Computed values

[DD-r²SCANH] Sr₂RuH₆ (strontium ruthenium hydride) (No. 225), biaxially strained by +3% in the (001) plane, cell otherwise fixed: calculated smallest direct gap = 4.638 eV
[GLLB-SC] Hf₂TiSiO₈ (No. 119), at 3 GPa: calculated smallest direct gap = 6.376 eV
[HSE03] RbLi2ScSb2 (P-3m1): calculated smallest direct gap = 0.983 eV
[GGA-PBEsol] ordered Sc₀.₂₅In₀.₅Al₀.₂₅N (No. 10): calculated smallest direct gap = 1.502 eV